rev-vdW-DF2 predicts that the band of the antisymmetric Si-C stretch of CH3 bonded to Si (mixed with the rock of CH3 bonded to Si; motion of the slab's own bonds; one mode per cell) at the reacting site before the step O-H* + HfCl4 → O-HfCl3* + HCl on α-cristobalite SiO2(101) surface with 2.4 trimethylsiloxy and 2.4 OH groups per nm² (cell area 1.6 nm²) (remark: one of several forms of this termination) has an average length of the stretching bonds of 1.869 Å.